crystal; space group; system; functional; result
intermetallic Ni3Al5; C2/m, no. 12; -; DFT-LDA; near-Fermi-level density of states (DOS, window half-width ≈ 0.4 eV) 0.409 states/eV per atom
indium telluride InTe; R3m, no. 160; nanosheet, 3-layer slab; PBE+D3(BJ); cleaving energy 0.3 J m⁻²